r2SCAN+rVV10 gives P21/c-phase Hf0.5Zr0.5O2 with 3.12% of cation sites Y, 3.12% of cation sites Sc and 1.56% of O sites vacant to compensate charge (stress-free, one quasi-random Hf15Zr15YScO63 cell) a volumetric mass density of 7.738 g/cm³ and an effective frequency of the polar phonons of 346 cm-1.
PBEsol predicts that the band of the Si-N stretch of NH2 bonded to Si (mixed with the motion of the slab's own bonds; 2 modes per cell) at the reacting site before the step N-H* + SiMe2(NMe2)2 → N-SiMe2(NMe2)* + HNMe2 on β-Si3N4(0001) with NH2 and NH coverages of 6.0 and 6.0 nm⁻² (1.5 nm² cell) (remark: such values missed their lab check in r2SCAN+rVV10) has an ω_harm (intensity-weighted mean) of 826 cm-1.
optB88-vdW//rev-vdW-DF2 predicts that the reaction MoCp(CO)* → Mo(Cp)* + CO* on Mo(321) (remark: this method puts whole depositions too far uphill) has a ΔE of reaction with adsorbates at infinite separation of 0.65 eV.
scalar-relativistic MP2 predicts that an isolated pair of neutral Si and Ta atoms (lowest electronic state found, classical scattering by the repulsive part of the potential, by centre-of-mass energy) (remark: not checked against measurements; less sure, as one determinant describes the pair poorly) has a momentum-transfer cross section at 100 eV of 3.92 Å², a momentum-transfer cross section at 300 eV of 2.41 Å² and a momentum-transfer cross section at 1000 eV of 1.24 Å².
transition-state theory on r2SCAN+rVV10 predicts that the reaction [C6H6N]* + Hf(NMe2)4 → NMe2* + [C6H6N]Hf(NMe2)3 (Hf(NMe2)4 = tetrakis(dimethylamido)hafnium) at a full inhibitor layer of aniline (bound by aniline → C6H6N* + ½ H2; 4.3 per nm²), less one molecule per cell, on pristine NiAl(110) (0.92 nm² cell, gas at 10 Pa) (remark: not checked against measurements; crowded by its periodic images; from a constrained structure, not a true saddle; with estimated vibrations) has a log10 of the net rate per site in s⁻¹ at 150 °C, ignoring competing reactions of -23.1, a log10 of the net rate per site in s⁻¹ at 250 °C, ignoring competing reactions of -20.0 and a log10 of the net rate per site in s⁻¹ at 350 °C, ignoring competing reactions of -17.9.
r2SCAN on r2SCAN+rVV10 geometries gives an F atom (bonded to Si of the surface; one of 2 alike) of reacted NF3 (split into FN (on Si) and 2 × F (on Si)) on dimerized Si(100) (2×1) with a monolayer of H, one on each dimer atom (coverage 0.85 per nm²) (remark: other products may be lower) a net Bader charge of the fluorine atom in the ground state of -0.84 e, a Bader charge of F with the core hole (hole charge included) of -0.03 e, a core-hole-induced increase in the adsorbate's Bader electron count (overestimates CT) of 0.17 and an initial-state F 1s CLS range over like atoms (max − min) of 0.08 eV.
r2SCAN with semicore states predicts that an O atom (bonded to 1 In, 2 Ga and 1 Zn at 1.91 to 2.13 Å) in amorphous phase of InGaZnO4 (3 K/ps quench) (defect-free, quenched sample 1) (remark: such values missed their lab check; a learned potential made the glass; the sign means little, as η is near 1) has a C_Q (e²qQ/h) of ¹⁷O of 3.26 MHz.
HSE06 on r2SCAN geometries gives a Zn atom (bonded to 4 O; 1.91 Å from the defect) at an O vacancy (charge +2; the missing O was bonded to 4 Zn; nearest metals Zn at 1.9 Å, Zn at 2.0 Å, Zn at 2.1 Å, Zn at 2.5 Å and Zn at 2.9 Å) in amorphous indium zinc oxide with an atomic In:Zn ratio of 1:5 (remark: such values missed their lab check; a learned potential made the glass) a ⁶⁷Zn quadrupole coupling constant (C_Q) of 21.3 MHz.
r2SCAN predicts that vacancy-mediated Rh diffusion in orthorhombic TiSi2 (titanium disilicide) (space group No. 70) (on Ti's site, paired with a vacancy of Ti, axes a < b < c) (remark: not checked against measurements; an upper bound; activation energies built on it missed their lab check) has a migration energy along [1-10] of 4.02 eV, an upper bound on the migration barrier within the (001) plane of 4.23 eV, an upper bound on the 3D migration barrier of 4.35 eV and a maximum saddle-point energy of the dopant-moving jumps, with the lowest dopant–vacancy pair as zero of 3.68 eV.
rev-vdW-DF2//r2SCAN+rVV10 predicts that the reaction Ru(dmbd)(CO)3 → Ru(dmbd)(CO)3* (between the inhibitors; Ru(dmbd)(CO)3 = tricarbonyl(2,3-dimethylbutadiene)ruthenium) at a full inhibitor layer of ethanol (bound by EtOH → C2H5O* + ½ H2; 5.7 per nm²), less one molecule per cell, on Ru (0001), bare (1.57 nm² cell) (remark: not checked against measurements; other bonds change too; the inhibitors move aside, over an unknown barrier) has a ΔE, separated reactants → adsorbed products of -1.47 eV.
r2SCAN gives a Cu substitutional on Si (CuSi) in orthorhombic RhSi (rhodium monosilicide) (space group No. 62) (remark: not checked against measurements) a defect formation energy relative to the lowest-energy Cu site at the Rh-rich limit where a native defect becomes spontaneous of 0.00 eV, a defect formation energy relative to the lowest-energy Cu site at the Si-rich limit where a native defect becomes spontaneous of 3.68 eV and a formation energy relative to the most stable Cu site, at the midpoint of the chemical potential range of 0.58 eV.
ωB97M-V//ωB97X-D3(BJ) predicts that the gas-phase dissociation ZnMe(NEt2) → Zn(NEt2) + CH3 (remark: not checked against measurements) has a BDE at 0 K of 3.31 eV.
scalar-relativistic PBE0 gives a single gas-phase pair of neutral Cd atoms (lowest electronic state found, relative to the separate atoms) (remark: not checked against measurements) an interaction potential at an internuclear distance of 1.4 Å of 50.52 eV, an interaction potential at an internuclear distance of 1.5 Å of 33.54 eV, an interaction potential at an internuclear distance of 1.6 Å of 22.35 eV, an interaction potential at an internuclear distance of 1.8 Å of 10.06 eV, an interaction potential at an internuclear distance of 2 Å of 4.626 eV and an interaction potential at an internuclear distance of 2.2 Å of 2.150 eV.
transition-state theory on HSE06-D3(BJ)//r2SCAN+rVV10 predicts that dicarbonyl(cyclopentadienyl)cobalt adsorbed on a full inhibitor layer of bis(dimethylamino)dimethylsilane (bound by SiMe2(NMe2)2 + H* → SiC4H12N* + C2H7N; 0.7 per nm²) on methyl-terminated amorphous SiO2 with residual OH (2.8 Si-CH3 and 1.4 OH per nm²), a model of SiOCH (1.45 nm² cell) (remark: not checked against measurements; one patch of a glass that a learned potential made; the slab may have a lower form; with estimated vibrations) has a k_B T² d ln k_des/dT for molecular desorption at 250 °C of 0.50 eV, a log10 of the rate coefficient for molecular desorption in s⁻¹ at 150 °C of 11.2 and a log10 of the rate coefficient for molecular desorption in s⁻¹ at 250 °C of 12.4.
r2SCAN gives an O atom (bonded to 1 Ga and 3 Zn; to 1 Ga and 2 Zn without the defect; 3.61 Å from the defect) at an O vacancy (charge +2; the missing O was bonded to 1 Ga and 3 Zn; nearest metals Zn at 2.3 Å, Zn at 2.4 Å, Ga at 2.7 Å, Zn at 2.7 Å and Zn at 3.2 Å) in amorphous Ga-Zn oxide (Ga:Zn = 1:5) (remark: such values missed their lab check; a learned potential made the glass; the sign means little, as η is near 1) a C_Q (e²qQ/h) of ¹⁷O of -3.29 MHz and a η_Q of 0.93.
r2SCAN predicts that Al-doped, O-deficient tetragonal Hf0.5Zr0.5O2 (P42/nmc) with Al on 6.25% of cation sites and compensating vacancies on 1.56% of O sites (clamped to the polar phase's (111) plane at -2% biaxial strain, in its own lowest orientation, one quasi-random Hf15Zr15Al2O63 cell) (remark: not checked against measurements; the tetragonal cell is distorted, and is tetragonal only on average) has a mean high-frequency relative permittivity of 4.70.